Relaxed structures from a DFT study of OH adsorbed on bare WC(0001), ending in W

They can include metastable forms and reference structures, such as a clean host or a free molecule. Learned potentials proposed many of the starting structures, and made any amorphous part.

A slab (C36HOW48), relaxed in r2SCAN+rVV10 with the first 36 atoms held:
86
Lattice="10.0706 0 0 -5.0353 8.7213 0 0 0 25" pbc="T T F"
W 0 0 5
W 5.035 0 5
W 2.518 1.454 5
W 7.553 1.454 5
W 0 2.907 5
W 5.035 2.907 5
W -2.518 4.361 5
W 2.518 4.361 5
W 0 5.814 5
W 5.035 5.814 5
W -2.518 7.268 5
W 2.518 7.268 5
C 1.679 0 6.416
C 6.714 0 6.416
C -0.839 1.454 6.416
C 4.196 1.454 6.416
C 1.679 2.907 6.416
C 6.714 2.907 6.416
C -0.839 4.361 6.416
C 4.196 4.361 6.416
C -3.357 5.814 6.416
C 1.679 5.814 6.416
C -0.839 7.268 6.416
C 4.196 7.268 6.416
W 0 0 7.833
W 5.035 0 7.833
W 2.518 1.454 7.833
W 7.553 1.454 7.833
W 0 2.907 7.833
W 5.035 2.907 7.833
W -2.518 4.361 7.833
W 2.518 4.361 7.833
W 0 5.814 7.833
W 5.035 5.814 7.833
W -2.518 7.268 7.833
W 2.518 7.268 7.833
C 1.679 0 9.255
C 6.714 0.002 9.255
C -0.839 1.456 9.255
C 4.196 1.454 9.254
C 1.677 2.909 9.255
C 6.715 2.909 9.254
C -0.839 4.362 9.261
C 4.195 4.362 9.255
C -3.356 5.814 9.254
C 1.678 5.815 9.254
C -0.839 7.268 9.254
C 4.196 7.269 9.254
W 0 0.001 10.667
W 5.035 0.001 10.667
W 2.518 1.454 10.667
W 7.554 1.457 10.672
W 0.001 2.906 10.675
W 5.035 2.908 10.667
W 2.514 4.362 10.672
W 7.55 4.362 10.675
W 0.001 5.817 10.675
W 5.035 5.815 10.667
W -2.516 7.266 10.672
W 2.517 7.269 10.667
C 1.676 0 12.101
C 4.195 1.453 12.105
C 9.23 1.453 12.109
C 1.677 2.906 12.108
C 6.712 2.907 12.109
C -0.841 4.36 12.122
C 4.196 4.359 12.101
C 1.677 5.814 12.109
C 6.712 5.813 12.108
C -0.841 7.267 12.109
C 4.195 7.268 12.105
C 1.677 8.72 12.1
W 10.062 0.006 13.454
W 7.534 1.422 13.461
W 2.514 1.464 13.453
W 0.017 2.877 13.477
W 5.043 2.904 13.454
W 2.551 4.36 13.461
W 7.516 4.362 13.477
W 0.016 5.846 13.475
W 5.043 5.818 13.453
W -2.536 7.297 13.461
W 2.515 7.259 13.453
W -0.008 8.716 13.453
O -0.844 4.354 14.804
H -0.844 4.346 15.767

A slab (C36HOW48), relaxed in r2SCAN+rVV10 with the first 36 atoms held:
86
Lattice="10.0706 0 0 -5.0353 8.7213 0 0 0 25" pbc="T T F"
W 0 0 5
W 5.035 0 5
W 2.518 1.454 5
W 7.553 1.454 5
W 0 2.907 5
W 5.035 2.907 5
W -2.518 4.361 5
W 2.518 4.361 5
W 0 5.814 5
W 5.035 5.814 5
W -2.518 7.268 5
W 2.518 7.268 5
C 1.679 0 6.416
C 6.714 0 6.416
C -0.839 1.454 6.416
C 4.196 1.454 6.416
C 1.679 2.907 6.416
C 6.714 2.907 6.416
C -0.839 4.361 6.416
C 4.196 4.361 6.416
C -3.357 5.814 6.416
C 1.679 5.814 6.416
C -0.839 7.268 6.416
C 4.196 7.268 6.416
W 0 0 7.833
W 5.035 0 7.833
W 2.518 1.454 7.833
W 7.553 1.454 7.833
W 0 2.907 7.833
W 5.035 2.907 7.833
W -2.518 4.361 7.833
W 2.518 4.361 7.833
W 0 5.814 7.833
W 5.035 5.814 7.833
W -2.518 7.268 7.833
W 2.518 7.268 7.833
C -0.84 1.454 9.249
C 1.68 2.908 9.249
C 1.679 0 9.254
C 6.713 0 9.255
C 4.2 1.454 9.254
C 6.716 2.909 9.253
C -0.84 4.364 9.258
C 4.197 4.361 9.255
C -3.355 5.816 9.257
C 1.676 5.814 9.253
C -0.841 7.267 9.257
C 4.195 7.266 9.254
W 10.066 0 10.664
W 2.521 1.458 10.663
W 7.555 1.454 10.67
W 0.003 2.902 10.665
W 5.041 2.909 10.669
W 2.516 4.36 10.67
W 7.551 4.362 10.677
W 0 5.817 10.677
W 5.037 5.814 10.671
W -2.517 7.267 10.683
W 2.514 7.264 10.668
W 0 8.719 10.672
C 1.662 0.025 12.081
C 4.202 1.455 12.107
C 9.229 1.452 12.096
C 1.679 2.906 12.096
C 6.725 2.907 12.112
C -0.838 4.352 12.09
C 4.2 4.357 12.099
C 1.67 5.802 12.112
C 6.717 5.806 12.128
C -0.839 7.26 12.128
C 4.188 7.262 12.106
C 1.677 8.715 12.1
W 10.06 0.004 13.447
W 2.52 1.464 13.447
W 5.04 0.004 13.46
W 7.531 1.418 13.454
W 0.014 2.88 13.473
W 5.052 2.909 13.455
W -2.498 4.332 13.503
W 2.559 4.358 13.454
W 0.011 5.782 13.502
W 5.026 5.812 13.458
W -2.563 7.338 13.474
W 2.505 7.253 13.456
H -1.779 6.016 14.426
O -0.773 4.236 14.697

A slab (C36HOW48), relaxed in rev-vdW-DF2 with the first 36 atoms held:
86
Lattice="10.1008 0 0 -5.0504 8.7475 0 0 0 25.075" pbc="T T F"
W 0 0 5.015
W 5.05 0 5.015
W 2.526 1.458 5.015
W 7.576 1.458 5.015
W 0 2.916 5.015
W 5.05 2.916 5.015
W -2.526 4.374 5.015
W 2.526 4.374 5.015
W 0 5.831 5.015
W 5.05 5.831 5.015
W -2.526 7.29 5.015
W 2.526 7.29 5.015
C 1.684 0 6.435
C 6.734 0 6.435
C -0.842 1.458 6.435
C 4.209 1.458 6.435
C 1.684 2.916 6.435
C 6.734 2.916 6.435
C -0.841 4.374 6.435
C 4.209 4.374 6.435
C -3.367 5.831 6.435
C 1.684 5.831 6.435
C -0.842 7.29 6.435
C 4.209 7.29 6.435
W 0 0 7.856
W 5.05 0 7.856
W 2.526 1.458 7.856
W 7.576 1.458 7.856
W 0 2.916 7.856
W 5.05 2.916 7.856
W -2.526 4.374 7.856
W 2.526 4.374 7.856
W 0 5.831 7.856
W 5.05 5.831 7.856
W -2.526 7.29 7.856
W 2.526 7.29 7.856
C 6.734 0.001 9.281
C -0.841 1.458 9.283
C 4.209 1.459 9.283
C 1.683 2.916 9.281
C 6.734 2.917 9.282
C -0.843 4.375 9.282
C 4.21 4.375 9.282
C -3.367 5.832 9.288
C 1.683 5.832 9.283
C -0.842 7.29 9.282
C 4.21 7.289 9.282
C -3.367 8.747 9.282
W 5.051 0.001 10.699
W 2.526 1.458 10.699
W 7.576 1.458 10.7
W 0 2.916 10.699
W 5.052 2.918 10.705
W -2.524 4.373 10.707
W 2.526 4.374 10.7
W -0.003 5.832 10.705
W 5.049 5.832 10.707
W -2.524 7.292 10.707
W 2.525 7.291 10.699
W -5.049 8.746 10.705
C 4.207 1.455 12.136
C 9.257 1.458 12.137
C 1.682 2.915 12.142
C 6.733 2.917 12.146
C -0.844 4.374 12.145
C 4.209 4.373 12.146
C 1.685 5.83 12.137
C -0.843 7.288 12.145
C 4.209 7.287 12.145
C -3.368 8.745 12.145
C 1.683 8.747 12.142
C 6.733 5.83 12.157
W -0.018 0.03 13.501
W 2.518 1.451 13.492
W 7.568 1.464 13.493
W -0.003 2.926 13.492
W 5.032 2.882 13.501
W -2.507 4.343 13.518
W 2.534 4.37 13.493
W 0.035 5.832 13.501
W 5.015 5.832 13.518
W -2.508 7.321 13.515
W 2.535 7.292 13.492
W -0.002 8.738 13.492
O 6.73 5.826 14.856
H 6.728 5.821 15.83

A slab (C36HOW48), relaxed in vdW-DF2 with the first 36 atoms held:
86
Lattice="10.3133 0 0 -5.1566 8.9315 0 0 0 25.6025" pbc="T T F"
W 0 0 5.12
W 5.156 0 5.12
W 2.579 1.489 5.12
W 7.735 1.489 5.12
W 0 2.977 5.12
W 5.156 2.977 5.12
W -2.579 4.466 5.12
W 2.579 4.466 5.12
W 0 5.954 5.12
W 5.156 5.954 5.12
W -2.579 7.443 5.12
W 2.579 7.443 5.12
C 1.719 0 6.571
C 6.876 0 6.571
C -0.859 1.489 6.571
C 4.297 1.489 6.571
C 1.719 2.977 6.571
C 6.876 2.977 6.571
C -0.859 4.466 6.571
C 4.297 4.466 6.571
C -3.438 5.954 6.571
C 1.72 5.954 6.571
C -0.859 7.443 6.571
C 4.297 7.443 6.571
W 0 0 8.022
W 5.156 0 8.022
W 2.579 1.489 8.022
W 7.735 1.489 8.022
W 0 2.977 8.022
W 5.156 2.977 8.022
W -2.579 4.466 8.022
W 2.579 4.466 8.022
W 0 5.954 8.022
W 5.156 5.954 8.022
W -2.579 7.443 8.022
W 2.579 7.443 8.022
C 6.876 0.001 9.474
C -0.858 1.488 9.476
C 4.298 1.49 9.475
C 1.719 2.977 9.474
C 6.876 2.979 9.475
C -0.86 4.467 9.475
C 4.299 4.467 9.475
C -3.437 5.955 9.482
C 1.718 5.955 9.476
C -0.86 7.443 9.475
C 4.299 7.442 9.475
C -3.437 8.93 9.475
W 5.157 0.002 10.919
W 2.579 1.489 10.919
W 7.736 1.488 10.919
W 0 2.976 10.919
W 5.159 2.981 10.925
W -2.577 4.464 10.929
W 2.578 4.466 10.919
W -0.005 5.955 10.925
W 5.155 5.954 10.929
W -2.577 7.445 10.928
W 2.577 7.443 10.919
W -5.154 8.928 10.925
C 4.296 1.488 12.384
C 9.453 1.486 12.385
C 1.718 2.975 12.39
C 6.877 2.977 12.396
C -0.863 4.462 12.394
C 4.295 4.467 12.396
C 1.718 5.952 12.385
C 6.874 5.952 12.414
C -0.862 7.444 12.395
C 4.295 7.438 12.394
C -3.436 8.929 12.395
C 1.718 8.93 12.39
W -0.02 0.033 13.777
W 2.57 1.482 13.768
W 7.726 1.493 13.769
W 5.135 2.939 13.778
W -0.002 2.987 13.768
W -2.555 4.425 13.797
W 2.586 4.46 13.769
W 0.038 5.953 13.777
W 5.109 5.954 13.797
W 2.587 7.446 13.768
W -2.556 7.484 13.795
W -0.001 8.922 13.768
O 6.871 5.947 15.171
H 6.87 5.943 16.141

A slab (C36HOW48), relaxed in RPBE with the first 36 atoms held:
86
Lattice="10.1612 0 0 -5.0806 8.7998 0 0 0 25.225" pbc="T T F"
W 0 0 5.045
W 5.08 0 5.045
W 2.541 1.467 5.045
W 7.621 1.467 5.045
W 0 2.933 5.045
W 5.08 2.933 5.045
W -2.541 4.4 5.045
W 2.541 4.4 5.045
W 0 5.866 5.045
W 5.08 5.866 5.045
W -2.541 7.333 5.045
W 2.541 7.333 5.045
C 1.694 0 6.474
C 6.774 0 6.474
C -0.847 1.467 6.474
C 4.234 1.467 6.474
C 1.694 2.933 6.474
C 6.774 2.933 6.474
C -0.847 4.4 6.474
C 4.234 4.4 6.474
C -3.387 5.866 6.474
C 1.694 5.866 6.474
C -0.847 7.333 6.474
C 4.234 7.333 6.474
W 0 0 7.904
W 5.08 0 7.904
W 2.541 1.467 7.904
W 7.621 1.467 7.904
W 0 2.933 7.904
W 5.08 2.933 7.904
W -2.541 4.4 7.904
W 2.541 4.4 7.904
W 0 5.866 7.904
W 5.08 5.866 7.904
W -2.541 7.333 7.904
W 2.541 7.333 7.904
C 6.775 0.001 9.336
C -0.846 1.466 9.337
C 4.235 1.468 9.337
C 1.694 2.934 9.336
C 6.774 2.935 9.337
C -0.848 4.401 9.337
C 4.235 4.402 9.337
C -3.387 5.867 9.343
C 1.693 5.867 9.337
C -0.848 7.334 9.336
C 4.235 7.333 9.337
C -3.386 8.799 9.336
W 5.081 0.001 10.761
W 2.541 1.467 10.761
W 7.622 1.467 10.761
W 0 2.933 10.761
W 5.082 2.936 10.766
W -2.539 4.399 10.769
W 2.541 4.4 10.761
W -0.004 5.867 10.766
W 5.079 5.867 10.769
W -2.539 7.335 10.769
W 2.54 7.334 10.761
W -5.079 8.798 10.766
C 4.232 1.464 12.207
C 9.313 1.466 12.208
C 1.693 2.932 12.212
C 6.773 2.933 12.217
C -0.848 4.399 12.216
C 4.233 4.399 12.217
C 1.695 5.865 12.208
C 6.773 5.865 12.231
C -0.848 7.332 12.216
C 4.233 7.331 12.216
C -3.388 8.798 12.216
C 1.693 8.799 12.212
W -0.018 0.03 13.576
W 2.533 1.461 13.568
W 7.613 1.472 13.569
W -0.002 2.943 13.568
W 5.062 2.9 13.576
W -2.521 4.367 13.594
W 2.548 4.396 13.569
W 0.034 5.866 13.576
W 5.042 5.867 13.594
W 2.549 7.336 13.568
W -2.522 7.366 13.591
W -0.001 8.791 13.568
O 6.769 5.859 14.958
H 6.768 5.854 15.928

A slab (C36HOW48), relaxed in rev-vdW-DF2 with the first 36 atoms held:
86
Lattice="10.1008 0 0 -5.0504 8.7475 0 0 0 25.075" pbc="T T F"
W 0 0 5.015
W 5.05 0 5.015
W 2.526 1.458 5.015
W 7.576 1.458 5.015
W 0 2.916 5.015
W 5.05 2.916 5.015
W -2.526 4.374 5.015
W 2.526 4.374 5.015
W 0 5.831 5.015
W 5.05 5.831 5.015
W -2.526 7.29 5.015
W 2.526 7.29 5.015
C 1.684 0 6.435
C 6.734 0 6.435
C -0.842 1.458 6.435
C 4.209 1.458 6.435
C 1.684 2.916 6.435
C 6.734 2.916 6.435
C -0.841 4.374 6.435
C 4.209 4.374 6.435
C -3.367 5.831 6.435
C 1.684 5.831 6.435
C -0.842 7.29 6.435
C 4.209 7.29 6.435
W 0 0 7.856
W 5.05 0 7.856
W 2.526 1.458 7.856
W 7.576 1.458 7.856
W 0 2.916 7.856
W 5.05 2.916 7.856
W -2.526 4.374 7.856
W 2.526 4.374 7.856
W 0 5.831 7.856
W 5.05 5.831 7.856
W -2.526 7.29 7.856
W 2.526 7.29 7.856
C 1.684 0 9.282
C 6.733 0 9.282
C -0.843 1.458 9.277
C 4.212 1.458 9.281
C 1.685 2.917 9.277
C 6.736 2.917 9.281
C -0.843 4.377 9.285
C 4.209 4.375 9.282
C -3.365 5.833 9.285
C 1.681 5.831 9.281
C -0.843 7.289 9.285
C 4.207 7.287 9.281
W 10.096 0.001 10.696
W 2.528 1.463 10.696
W 7.577 1.459 10.703
W 0.003 2.912 10.697
W 5.056 2.918 10.701
W -2.527 4.376 10.709
W 2.524 4.373 10.703
W 0 5.835 10.71
W 5.053 5.832 10.704
W -2.525 7.29 10.715
W 2.521 7.286 10.701
W 0 8.746 10.704
C 1.667 0.026 12.117
C 4.215 1.461 12.143
C 9.256 1.458 12.134
C 1.684 2.916 12.133
C 6.747 2.919 12.149
C -0.84 4.366 12.127
C 4.214 4.371 12.135
C 1.674 5.82 12.149
C 4.201 7.285 12.143
C 1.682 8.742 12.136
C -3.362 5.823 12.163
C -0.841 7.281 12.163
W 5.057 0.005 13.5
W 10.091 0.004 13.486
W 7.553 1.423 13.494
W 2.528 1.468 13.487
W 0.015 2.887 13.512
W 5.067 2.92 13.495
W -2.505 4.35 13.543
W 2.567 4.374 13.494
W 0.008 5.803 13.543
W 5.043 5.83 13.498
W 2.512 7.276 13.495
W -2.566 7.355 13.514
H -1.768 6.055 14.508
O -0.775 4.246 14.748

A slab (C36HOW48), relaxed in vdW-DF2 with the first 36 atoms held:
86
Lattice="10.3133 0 0 -5.1566 8.9315 0 0 0 25.6025" pbc="T T F"
W 0 0 5.12
W 5.156 0 5.12
W 2.579 1.489 5.12
W 7.735 1.489 5.12
W 0 2.977 5.12
W 5.156 2.977 5.12
W -2.579 4.466 5.12
W 2.579 4.466 5.12
W 0 5.954 5.12
W 5.156 5.954 5.12
W -2.579 7.443 5.12
W 2.579 7.443 5.12
C 1.719 0 6.571
C 6.876 0 6.571
C -0.859 1.489 6.571
C 4.297 1.489 6.571
C 1.719 2.977 6.571
C 6.876 2.977 6.571
C -0.859 4.466 6.571
C 4.297 4.466 6.571
C -3.438 5.954 6.571
C 1.72 5.954 6.571
C -0.859 7.443 6.571
C 4.297 7.443 6.571
W 0 0 8.022
W 5.156 0 8.022
W 2.579 1.489 8.022
W 7.735 1.489 8.022
W 0 2.977 8.022
W 5.156 2.977 8.022
W -2.579 4.466 8.022
W 2.579 4.466 8.022
W 0 5.954 8.022
W 5.156 5.954 8.022
W -2.579 7.443 8.022
W 2.579 7.443 8.022
C 1.72 0 9.475
C 6.875 0 9.475
C -0.86 1.489 9.469
C 4.3 1.489 9.474
C 1.72 2.978 9.47
C 6.878 2.979 9.474
C -0.861 4.469 9.478
C 4.298 4.466 9.475
C -3.436 5.956 9.479
C 1.717 5.954 9.474
C -0.861 7.442 9.479
C 4.296 7.441 9.474
W 10.309 0 10.915
W 2.581 1.492 10.915
W 7.738 1.49 10.923
W 0.003 2.973 10.918
W 5.161 2.979 10.921
W 2.575 4.465 10.924
W 7.732 4.468 10.93
W -0.001 5.958 10.931
W 5.158 5.954 10.924
W -2.577 7.442 10.937
W 2.574 7.44 10.921
W 0 8.93 10.924
C 1.703 0.023 12.363
C -0.859 1.489 12.381
C 4.303 1.491 12.391
C 1.716 2.974 12.38
C 6.888 2.981 12.399
C -0.859 4.459 12.376
C 4.301 4.463 12.382
C 1.707 5.943 12.4
C 6.877 5.943 12.416
C -0.856 7.436 12.415
C 4.289 7.438 12.391
C 1.718 8.927 12.383
W 5.164 0.006 13.775
W 10.301 0.004 13.761
W 7.709 1.448 13.769
W 2.582 1.501 13.762
W 0.019 2.941 13.79
W 5.173 2.98 13.77
W 7.748 4.432 13.822
W 2.626 4.465 13.769
W 0.017 5.926 13.822
W 5.147 5.952 13.773
W 2.564 7.429 13.771
W -2.63 7.526 13.794
H -1.813 6.187 14.75
O -0.784 4.319 15.047

A slab (C36HOW48), relaxed in RPBE with the first 36 atoms held:
86
Lattice="10.1612 0 0 -5.0806 8.7998 0 0 0 25.225" pbc="T T F"
W 0 0 5.045
W 5.08 0 5.045
W 2.541 1.467 5.045
W 7.621 1.467 5.045
W 0 2.933 5.045
W 5.08 2.933 5.045
W -2.541 4.4 5.045
W 2.541 4.4 5.045
W 0 5.866 5.045
W 5.08 5.866 5.045
W -2.541 7.333 5.045
W 2.541 7.333 5.045
C 1.694 0 6.474
C 6.774 0 6.474
C -0.847 1.467 6.474
C 4.234 1.467 6.474
C 1.694 2.933 6.474
C 6.774 2.933 6.474
C -0.847 4.4 6.474
C 4.234 4.4 6.474
C -3.387 5.866 6.474
C 1.694 5.866 6.474
C -0.847 7.333 6.474
C 4.234 7.333 6.474
W 0 0 7.904
W 5.08 0 7.904
W 2.541 1.467 7.904
W 7.621 1.467 7.904
W 0 2.933 7.904
W 5.08 2.933 7.904
W -2.541 4.4 7.904
W 2.541 4.4 7.904
W 0 5.866 7.904
W 5.08 5.866 7.904
W -2.541 7.333 7.904
W 2.541 7.333 7.904
C 1.694 0 9.337
C 6.774 0 9.337
C -0.847 1.467 9.332
C 4.237 1.467 9.336
C 1.695 2.934 9.332
C 6.777 2.935 9.336
C -0.848 4.403 9.341
C 4.234 4.401 9.337
C -3.385 5.868 9.34
C 1.691 5.866 9.336
C -0.848 7.333 9.34
C 4.232 7.331 9.336
W 10.157 0.001 10.758
W 2.543 1.471 10.758
W 7.623 1.468 10.765
W 0.002 2.929 10.761
W 5.086 2.936 10.763
W -2.542 4.402 10.772
W 2.538 4.399 10.765
W 0 5.87 10.773
W 5.082 5.867 10.766
W -2.54 7.333 10.777
W 2.536 7.33 10.763
W 0 8.798 10.766
C 1.678 0.025 12.189
C 4.24 1.469 12.214
C 9.311 1.467 12.205
C 1.693 2.933 12.205
C 6.787 2.935 12.221
C -0.846 4.392 12.201
C 4.238 4.397 12.206
C -3.383 5.858 12.235
C 1.684 5.855 12.221
C -0.846 7.325 12.235
C 4.226 7.328 12.214
C 1.692 8.794 12.207
W 5.086 0.006 13.575
W 10.152 0.004 13.563
W 7.598 1.431 13.569
W 2.542 1.476 13.563
W 0.014 2.907 13.591
W 5.097 2.937 13.571
W -2.522 4.375 13.62
W 2.582 4.399 13.569
W 0.008 5.838 13.619
W 5.071 5.865 13.573
W 2.527 7.32 13.571
W -2.581 7.397 13.589
H -1.789 6.081 14.577
O -0.778 4.27 14.846
